r²SCAN run on Mn₂ZnN (Cmcm) finished: mass density = 6.69 g/cm^3, energy above the lowest-energy combination of other phases = 16 meV per atom, cohesive energy of the solid = 3.57 eV/atom, DOS at the Fermi level = 0.30 per eV per atom
r²SCAN run on Hf₃Cu₂Ge₃ (Cmcm) finished: mass density = 11.18 g/cm^3, energy above the lowest-energy combination of other phases = 27 meV per atom, cohesive energy of the solid = 5.37 eV/atom, DOS at the Fermi level = 0.43 per eV per atom
r²SCAN run on Y₂Ni₂In (Cmmm) finished: mass density = 6.70 g/cm^3, energy above the lowest-energy combination of other phases = -37 meV per atom, cohesive energy of the solid = 4.52 eV/atom, DOS at the Fermi level = 0.52 per eV per atom
r2SCAN+rVV10 run on In₂Se₅ (C2/m) finished: mass density = 5.35 g/cm^3, cohesive energy of the solid = 3.12 eV/atom
r²SCAN run on rutile osmium dioxide finished: mass density = 11.59 g/cm^3, energy above the lowest-energy combination of other phases = -33 meV per atom, cohesive energy of the solid = 5.65 eV/atom, DOS at the Fermi level = 0.35 per eV per atom; vs observed: density = 11.38 g/cm³ (rutile, directly measured density), cohesive energy = 5.47 eV per atom (heats of formation)
r²SCAN run on BaAu₁₁Ga (C2/m) finished: mass density = 15.44 g/cm^3, energy above the lowest-energy combination of other phases = 19 meV per atom, cohesive energy of the solid = 3.50 eV/atom, DOS at the Fermi level = 0.26 per eV per atom
r2SCAN+rVV10 run on Ag₈Hg₁₆In₇RuSe₃₂ (P1) finished: mass density = 6.98 g/cm^3, energy above the lowest-energy combination of other phases = 68 meV per atom, cohesive energy of the solid = 2.63 eV/atom, DOS at the Fermi level = 0.03 per eV per atom
r²SCAN run on Sr₄AuCd₃ (P4/mmm) finished: mass density = 5.85 g/cm^3, energy above the lowest-energy combination of other phases = 23 meV per atom, cohesive energy of the solid = 2.16 eV/atom, DOS at the Fermi level = 0.67 per eV per atom
r²SCAN run on Ba2Sn (Pnma) finished: mass density = 4.90 g/cm^3, energy above the lowest-energy combination of other phases = -63 meV per atom, cohesive energy of the solid = 3.20 eV/atom
r2SCAN+rVV10 run on Ti₃CuO (Cmcm) finished: mass density = 5.76 g/cm^3, energy above the lowest-energy combination of other phases = 28 meV per atom, cohesive energy of the solid = 5.62 eV/atom, DOS at the Fermi level = 0.74 per eV per atom
r²SCAN run on Ba₂Cu₃VS₆ (C2/c) finished: mass density = 4.46 g/cm^3, energy above the lowest-energy combination of other phases = 23 meV per atom, cohesive energy of the solid = 4.44 eV/atom
r2SCAN+rVV10 run on InTe₂Se (P2₁/m) finished: mass density = 6.27 g/cm^3, energy above the lowest-energy combination of other phases = 85 meV per atom, cohesive energy of the solid = 2.88 eV/atom, DOS at the Fermi level = 0.18 per eV per atom
r²SCAN run on CeRh₄B₄ (P4₂/nmc) finished: mass density = 9.26 g/cm^3, energy above the lowest-energy combination of other phases = 51 meV per atom, cohesive energy of the solid = 6.21 eV/atom, DOS at the Fermi level = 0.61 per eV per atom
r²SCAN run on Ca₅V₃O₁₃ (P6₃/m) finished: mass density = 3.21 g/cm^3, energy above the lowest-energy combination of other phases = 9 meV per atom, cohesive energy of the solid = 5.94 eV/atom
r²SCAN run on Zr₆Ti₁₂O (R3̄m) finished: mass density = 5.37 g/cm^3, energy above the lowest-energy combination of other phases = 70 meV per atom, cohesive energy of the solid = 5.16 eV/atom, DOS at the Fermi level = 0.88 per eV per atom
r²SCAN run on Sr₃Pt₄In₄ (Immm) finished: mass density = 9.59 g/cm^3, energy above the lowest-energy combination of other phases = -1 meV per atom, cohesive energy of the solid = 4.28 eV/atom, DOS at the Fermi level = 0.43 per eV per atom
r²SCAN run on Mg₂VO₄ (I4₁/amd) finished: mass density = 3.77 g/cm^3, energy above the lowest-energy combination of other phases = 45 meV per atom, cohesive energy of the solid = 5.59 eV/atom; vs observed: Mg2VO4 (spinel, Fd-3m): density = 3.66 g/cm³ (X-ray density)
r²SCAN run on ordered Ga₀.₂₅Al₀.₇₅ (Pm3̄m) finished: mass density = 3.88 g/cm^3, energy above the lowest-energy combination of other phases = 57 meV per atom, cohesive energy of the solid = 3.35 eV/atom, DOS at the Fermi level = 0.42 per eV per atom
r²SCAN run on Hf₁₅Ti₁₆MnAl₁₆ (P3̄m1) finished: mass density = 7.55 g/cm^3, energy above the lowest-energy combination of other phases = 36 meV per atom, cohesive energy of the solid = 5.15 eV/atom, DOS at the Fermi level = 0.76 per eV per atom
r²SCAN run on Cr4Re (I4/m) finished: mass density = 10.17 g/cm^3, energy above the lowest-energy combination of other phases = 73 meV per atom, cohesive energy of the solid = 4.23 eV/atom, DOS at the Fermi level = 0.51 per eV per atom
r2SCAN+U run on NaFe(SeO₃)₂ (Pna2₁) finished: mass density = 4.00 g/cm^3, energy above the lowest-energy combination of other phases = -30 meV per atom
r²SCAN run on Fe₄Si (I4/m) finished: mass density = 7.20 g/cm^3, energy above the lowest-energy combination of other phases = 61 meV per atom, cohesive energy of the solid = 4.79 eV/atom, DOS at the Fermi level = 0.46 per eV per atom
r²SCAN run on Mo₂Cr (Cmcm) finished: mass density = 9.32 g/cm^3, energy above the lowest-energy combination of other phases = 143 meV per atom, cohesive energy of the solid = 4.77 eV/atom, DOS at the Fermi level = 0.39 per eV per atom
r2SCAN+rVV10 run on Zr₃AlC₂ (P3̄m1) finished: mass density = 5.67 g/cm^3, energy above the lowest-energy combination of other phases = 35 meV per atom, cohesive energy of the solid = 7.04 eV/atom, DOS at the Fermi level = 0.24 per eV per atom; vs observed: Zr3AlC2 (P63/mmc): density = 5.77 g/cm³ (theoretical density from lattice parameters)
r2SCAN+rVV10 run on K2ZnTe2 (Ibam) finished: mass density = 3.81 g/cm^3, energy above the lowest-energy combination of other phases = -51 meV per atom, cohesive energy of the solid = 2.74 eV/atom
r²SCAN run on Lu₂Co₁₂P₇ (P6̄) finished: mass density = 8.70 g/cm^3, energy above the lowest-energy combination of other phases = 1 meV per atom, cohesive energy of the solid = 4.95 eV/atom, DOS at the Fermi level = 0.37 per eV per atom
r²SCAN run on VSi₁₅(CN₂)₈N₁₆ (P1) finished: mass density = 2.30 g/cm^3, energy above the lowest-energy combination of other phases = 105 meV per atom, cohesive energy of the solid = 5.91 eV/atom
r²SCAN run on La2Zn5Al (Amm2) finished: mass density = 6.43 g/cm^3, energy above the lowest-energy combination of other phases = 26 meV per atom, cohesive energy of the solid = 2.75 eV/atom, DOS at the Fermi level = 0.44 per eV per atom
r²SCAN run on LaMg2Pd (Cmcm) finished: mass density = 5.13 g/cm^3, energy above the lowest-energy combination of other phases = -29 meV per atom, cohesive energy of the solid = 3.40 eV/atom, DOS at the Fermi level = 0.52 per eV per atom
r²SCAN run on HfNb₈B₁₂ (Immm) finished: mass density = 7.88 g/cm^3, energy above the lowest-energy combination of other phases = 5 meV per atom, cohesive energy of the solid = 7.16 eV/atom, DOS at the Fermi level = 0.24 per eV per atom
r2SCAN+rVV10 run on Na₂Pb₃S₄ (R3̄m) finished: mass density = 5.88 g/cm^3, energy above the lowest-energy combination of other phases = 22 meV per atom, cohesive energy of the solid = 3.49 eV/atom
optB86b-vdW run on SnSb₄Te₇ (P3̄m1) finished: mass density = 6.39 g/cm^3, DOS at the Fermi level = 0.001 per eV per atom